Calculated properties

* amorphous Si3N4 with 4.3 NH2 and 4.3 NH per nm², carrying the product of RuCpEt(CO)2 → RuC9H10O2* (with new covalent bonds), H2 adsorbed, 10 Pa gas pressure, 1.16 nm² cell: transition-state theory on r2SCAN+rVV10 (remark: not checked against measurements; one patch of a glass that a learned potential made; the reference surface relaxed to a lower form; the slab has a lower form) log10 of the equilibrium fractional coverage by the intact molecule, ignoring reactions (250 °C) -7.9
* tungsten (110) surface with an ordered (2×1) oxygen adlayer in three-fold hollows at half-monolayer coverage, HfCl4 adsorbed on a full inhibitor layer of aniline (bound by aniline → C6H6N* + ½ H2; 3.5 per nm²), 10 Pa gas pressure, 1.70 nm² cell: transition-state theory on optB88-vdW//r2SCAN+rVV10 (remark: not checked against measurements; with estimated vibrations) log10 of the equilibrium fractional coverage by the intact molecule, ignoring reactions (250 °C) -8.7
* Cu(100), with half a layer of Cl in fourfold hollows (c(2×2)), HfCl4 adsorbed, 1.01 nm² cell, gas at 10 Pa: transition-state theory on rev-vdW-DF2//r2SCAN+rVV10 (remark: not checked against measurements) log10 of the equilibrium fractional coverage by the intact molecule, ignoring reactions (250 °C) -9.5
* amorphous WO3 (OH coverage 4.1 nm⁻²) as native tungsten oxide, functionalized via O-H* + MoO2Br2 → O-MoO2Br* + HBr, H2 adsorbed, 10 Pa gas pressure, 1.46 nm² cell: transition-state theory on optB88-vdW//r2SCAN+rVV10 (remark: not checked against measurements; one patch of a glass that a learned potential made) log10 of the equilibrium fractional coverage by the intact molecule, ignoring reactions (250 °C) -6.9
* OH-terminated wz-CoO(0001), 5.7 bridge-bonded OH per nm², a model for cobalt's native oxide, HfCl4 adsorbed on a full inhibitor layer of butylphosphonic acid (bound by BuPO3H2 → PC4H10O3* + H*; 2.8 per nm²), less one molecule per cell,, 10 Pa gas pressure, 1.40 nm² cell: transition-state theory on rev-vdW-DF2//r2SCAN+rVV10 (remark: not checked against measurements; this method nearly closes the oxide's gap; with estimated vibrations) log10 of the equilibrium fractional coverage by the intact molecule, ignoring reactions (250 °C) 0.0
* amorphous HfO2 with 6.7 OH/nm², Hf(NO3)4 adsorbed on a full inhibitor layer of aniline (bound by aniline + OH* → C6H6N* + H2O; 4.2 per nm²), less one molecule per cell,, 10 Pa gas pressure, 1.19 nm² cell: transition-state theory on r2SCAN+rVV10 (remark: not checked against measurements; one patch of a glass that a learned potential made; with estimated vibrations) log10 of the equilibrium fractional coverage by the intact molecule, ignoring reactions (250 °C) -6.8
* bare C54 TiSi2(001) surface, MoCl5 adsorbed on a full inhibitor layer of 3-hexyne (bound by hexyne → C6H9* + H*; 2.6 per nm²), less one molecule per cell,, 10 Pa gas pressure, 1.57 nm² cell: transition-state theory on rev-vdW-DF2//r2SCAN+rVV10 (remark: not checked against measurements; the slab has a lower form; with estimated vibrations) log10 of the equilibrium fractional coverage by the intact molecule, ignoring reactions (400 °C) 0.0
* non-crystalline RuO2 skin on Ru(0001) carrying 3.8 OH groups per nm² (native oxide of ruthenium, modelled), H2 adsorbed on a full inhibitor layer of butanethiol (bound by BuSH + OH* → C4H9S* + H2O; 3.8 per nm²), 10 Pa gas pressure, 1.57 nm² cell: transition-state theory on rev-vdW-DF2//r2SCAN+rVV10 (remark: r2SCAN+rVV10 missed its lab check on layers' densities and losses; a structure isn't fully relaxed; its electronic state is in doubt; one patch of a glass that a learned potential made) log10 of the equilibrium fractional coverage by the intact molecule, ignoring reactions (250 °C) -9.0
* amorphous SiO2 with 4.1 OH/nm², tricarbonyl(trimethylenemethane)ruthenium adsorbed on a full inhibitor layer of phenylphosphonic acid (bound by PhPO3H2 + OH* → PC6H6O3* + H2O; 3.4 per nm²), less one molecule per cell,, 10 Pa gas pressure, 1.45 nm² cell: transition-state theory on rev-vdW-DF2//r2SCAN+rVV10 (remark: not checked against measurements; one patch of a glass that a learned potential made; the slab has a lower form; with estimated vibrations) log10 of the equilibrium fractional coverage by the intact molecule, ignoring reactions (250 °C) -7.4
* bare (001) surface of tetragonal β-Mo2N-type W2N, HfCl4 adsorbed, 10 Pa gas pressure, 1.46 nm² cell: transition-state theory on optB88-vdW//r2SCAN+rVV10 (remark: not checked against measurements; its electronic state is in doubt; the slab has a lower form) log10 of the equilibrium fractional coverage by the intact molecule, ignoring reactions (250 °C) 0.0
* bare ruthenium(10-10), MoCl5 adsorbed on a full inhibitor layer of aniline (bound by aniline → C6H6N* + ½ H2; 3.3 per nm²), 10 Pa gas pressure, 0.92 nm² cell: transition-state theory on rev-vdW-DF2//r2SCAN+rVV10 (remark: not checked against measurements; each molecule is taken to wait as the bound ion; its electronic state is in doubt; r2SCAN+rVV10's magnetism here may be an artefact; the adsorbed precursor is ionized, so this holds only at about one per cell; with estimated vibrations) log10 of the equilibrium fractional coverage by the intact molecule, ignoring reactions (400 °C) -1.4
* bare Rh(111), MoO2Cl2 adsorbed on a full inhibitor layer of aniline (bound by aniline → C6H6N* + ½ H2; 3.0 per nm²), 0.99 nm² cell, gas at 10 Pa: transition-state theory on rev-vdW-DF2//r2SCAN+rVV10 (remark: not checked against measurements; its electronic state is in doubt; r2SCAN+rVV10's magnetism here may be an artefact; with estimated vibrations) log10 of the equilibrium fractional coverage by the intact molecule, ignoring reactions (400 °C) -7.3
* pristine TiN(100), MoCl5 adsorbed on a full inhibitor layer of pentanenitrile (bound by BuCN → C5H8N* + ½ H2; 2.8 per nm²), 10 Pa gas pressure, 1.78 nm² cell: transition-state theory on optB88-vdW//r2SCAN+rVV10 (remark: not checked against measurements; with estimated vibrations) log10 of the equilibrium fractional coverage by the intact molecule, ignoring reactions (400 °C) 0.0
* bare cubic-phase TaN(100) with a distortion, tetraisopropoxohafnium adsorbed, 10 Pa gas pressure, 1.54 nm² cell: transition-state theory on rev-vdW-DF2//r2SCAN+rVV10 (remark: not checked against measurements; a structure isn't fully relaxed; its electronic state is in doubt; the ideal slab's distortion is peculiar to this cell) log10 of the equilibrium fractional coverage by the intact molecule, ignoring reactions (250 °C) 0.0
* amorphous Al2O3 with 7.2 OH/nm², diethylzinc adsorbed on a full inhibitor layer of (dimethylamino)trimethylsilane (bound by SiMe3(NMe2) + H* → SiC3H9* + C2H7N; 2.7 per nm²), 10 Pa gas pressure, 1.11 nm² cell: transition-state theory on optB88-vdW//r2SCAN+rVV10 (remark: not checked against measurements; one patch of a glass that a learned potential made; the slab has a lower form; with estimated vibrations) log10 of the equilibrium fractional coverage by the intact molecule, ignoring reactions (250 °C) -5.3
* bare NiSi(010) surface, indexed in Pnma with b as the shortest axis, tetrakis(dimethylamido)hafnium adsorbed on a full inhibitor layer of aniline (bound by aniline → C6H6N* + H*; 2.7 per nm²), 10 Pa gas pressure, 1.13 nm² cell: transition-state theory on optB88-vdW//r2SCAN+rVV10 (remark: not checked against measurements; the slab has a lower form; with estimated vibrations) log10 of the equilibrium fractional coverage by the intact molecule, ignoring reactions (250 °C) -3.4
* amorphous Ta2O5 with 4.7 OH per nm², carrying the product of O-H* + Ru(cymene)(chd) → O-Ru(cymene)(chd·H)*, H2 adsorbed, 1.27 nm² cell, gas at 10 Pa: transition-state theory on r2SCAN+rVV10 (remark: not checked against measurements; one patch of a glass that a learned potential made; the slab has a lower form) log10 of the equilibrium fractional coverage by the intact molecule, ignoring reactions (250 °C) -7.8
* molybdenum (110) surface with an ordered (2×1) oxygen adlayer in three-fold hollows at half-monolayer coverage, tetrakis(dimethylamido)hafnium adsorbed on a full inhibitor layer of butanethiol (bound by BuSH → C4H9S* + ½ H2; 5.0 per nm²), less one molecule per cell,, 10 Pa gas pressure, 1.82 nm² cell: transition-state theory on rev-vdW-DF2//r2SCAN+rVV10 (remark: not checked against measurements; the reference layer relaxed to a lower form; with estimated vibrations) log10 of the equilibrium fractional coverage by the intact molecule, ignoring reactions (250 °C) -10.2
* amorphous MoO3 with 4.1 OH per nm² (a model of molybdenum's native oxide), MoCl5 adsorbed on a full inhibitor layer of pyridine (bound by pyridine → C5H4N* + H*; 2.0 per nm²), 1.46 nm² cell, gas at 10 Pa: transition-state theory on HSE06-D3(BJ)//r2SCAN+rVV10 (remark: not checked against measurements; its electronic state is in doubt; one patch of a glass that a learned potential made; with estimated vibrations) log10 of the equilibrium fractional coverage by the intact molecule, ignoring reactions (400 °C) -0.4
* pristine TiC(100), Mo(CO)6 adsorbed, 10 Pa gas pressure, 1.21 nm² cell: transition-state theory on optB88-vdW//r2SCAN+rVV10 (remark: not checked against measurements) log10 of the equilibrium fractional coverage by the intact molecule, ignoring reactions (250 °C) -5.2
* Si(110), with one H on each top Si atom, tricarbonyl(trimethylenemethane)ruthenium adsorbed, 1.25 nm² cell, gas at 10 Pa: transition-state theory on ωB97M-V//r2SCAN+rVV10 (remark: not checked against measurements) log10 of the equilibrium fractional coverage by the intact molecule, ignoring reactions (250 °C) -9.4
* clean Ge(100)-p(2×2) with buckled dimers, Si2H6 adsorbed, 10 Pa gas pressure, 1.28 nm² cell: transition-state theory on r2SCAN+rVV10 log10 of the equilibrium fractional coverage by the intact molecule, ignoring reactions (250 °C) -6.6
* bare iridium(111), MoO2Cl2 adsorbed on a full inhibitor layer of aniline (bound by aniline → aniline*; 1.3 per nm²), less one molecule per cell,, 10 Pa gas pressure, 1.59 nm² cell: transition-state theory on r2SCAN+rVV10 (remark: not checked against measurements; a better pose may have been missed; with estimated vibrations) log10 of the equilibrium fractional coverage by the intact molecule, ignoring reactions (400 °C) 0.0
* bare cobalt(0001), tetrakis(ethylmethylamido)hafnium adsorbed, 10 Pa gas pressure, 1.47 nm² cell: transition-state theory on optB88-vdW//r2SCAN+rVV10 (remark: not checked against measurements) log10 of the equilibrium fractional coverage by the intact molecule, ignoring reactions (250 °C) 0.0